Ca6Ni2Bi in Immm by DFT (r2SCAN) -> calculated fundamental gap including spin–orbit effects 0.00 eV
Mg2CuAuSb2 in Pm by hybrid DFT (HSE06) -> calculated fundamental gap including spin–orbit effects 0.00 eV